DFT results

Formula, Symmetry, System, Method, Remark, Result
Ag₂TeI₄(100) surface, "I4/m, #87", 12.0 Å thick film, DFT (LDA), doubtful: it includes the strain energy of another functional's geometry, surface energy σ 0.3 J/m2
CoPt₃Cu₂(110) surface, "Pmm2, #25", 8.7 Å thick film, DFT-r2SCAN, -, E_vac − EF 5.3 eV
Ba2Cu4AsSb3, C222, "P substituting for Sb (4-fold site), 1 in 9", PET-OMat-S (machine-learned potential), -, substitution energy -0.1 eV
CoCu₄(10-11) surface, "R-3m, #166", 8.6 Å thick film, DFT-r2SCAN, -, net magnetization 0.4 μB/atom
Sn₆Ge₅Si, "P3m1, #156", "neutral missing Sn atom (v_Sn) (site 6 of 6), 36-atom supercell, referenced to the pure elements", vdW-DF-C09, doubtful: it includes the strain energy of another functional's geometry, formation energy E_f 0.2 eV
B2 RhAl, Pm-3m, "Ru substituting for Al, 3.12% Ru", DFT-HSE06, -, electronic density of states near the Fermi level (within about 0.4 eV) 0.213 states/eV per atom
In4AlP3SbAs, Cm, -, DFT-r2SCAN, -, electron effective mass m* 0.07 mₑ
HfNbTi₃C₅(110) surface, "I4mm, #107", 6.6 Å thick film, DFT-HSE06, -, E_vac − EF 3.9 eV